Computed values

We ran PBEsol+DMFT on monoclinic Hf2PtNiGe2 (space group Cm, monoclinic) and found that its largest lasting moment of a d shell in the paramagnet is 0.000 μB and its largest instantaneous moment of a d shell is 1.016 μB.
We ran PBEsol+DMFT on a neutral missing Ag atom in orthorhombic Ag2CrGaF8 (space group Cmmm, orthorhombic) (24-atom cell) and found that its largest lasting moment of a d shell in the paramagnet is 2.940 μB and its largest instantaneous moment of a d shell is 3.030 μB.
We ran PBEsol+DMFT on a neutral missing Sr atom (site 1 of 2) in trigonal Sr3TiFe2O9 (space group P-3m1, trigonal) (45-atom cell) and found that its largest lasting moment of a d shell in the paramagnet is 3.512 μB and its largest instantaneous moment of a d shell is 3.705 μB.
When cubic CrMo3Fe16Rh4 (space group P-43m, cubic) is calculated with PBEsol+DMFT, the largest lasting moment of a d shell in the paramagnet is 2.976 μB and the largest instantaneous moment of a d shell is 3.461 μB.
When orthorhombic Ag2NiGaF8 (space group Cmmm, orthorhombic) is calculated with PBEsol+DMFT, the largest lasting moment of a d shell in the paramagnet is 1.901 μB and the largest instantaneous moment of a d shell is 1.928 μB.
We ran PBEsol+DMFT on tetragonal PtNiCu2 (space group I4/mmm, tetragonal) and found that its largest lasting moment of a d shell in the paramagnet is 0.392 μB and its largest instantaneous moment of a d shell is 1.017 μB.
We ran PBEsol+DMFT on CuGaW2O8 (space group C2/c) and found that its largest lasting moment of a d shell in the paramagnet is 0.000 μB and its largest instantaneous moment of a d shell is 0.237 μB.
When a neutral H interstitial in alpha-PbO2-type MnF2 (24-atom cell) is calculated with PBEsol+DMFT, the largest lasting moment of a d shell in the paramagnet is 4.924 μB and the largest instantaneous moment of a d shell is 4.931 μB.
We ran PBEsol+DMFT on Fe substituting for Mn in MnNi7 (space group Fm-3m) (1 in 4) and found that its largest lasting moment of a d shell in the paramagnet is 3.567 μB and its largest instantaneous moment of a d shell is 3.719 μB.
When a neutral missing Ta atom in cubic TaVRuAl (space group F-43m, cubic) (32-atom cell) is calculated with PBEsol+DMFT, the largest lasting moment of a d shell in the paramagnet is 2.270 μB and the largest instantaneous moment of a d shell is 2.712 μB.
When orthorhombic KSr2RuO5 (space group Immm, orthorhombic) is calculated with PBEsol+DMFT (remark: not the ground state), the largest lasting moment of a d shell in the paramagnet is 2.297 μB and the largest instantaneous moment of a d shell is 2.627 μB.
We ran PBEsol+DMFT on orthorhombic Ti3GaO (space group Cmcm, orthorhombic) and found that its largest lasting moment of a d shell in the paramagnet is 0.183 μB, its largest instantaneous moment of a d shell is 1.614 μB and its mass enhancement of the quasiparticles is 1.250.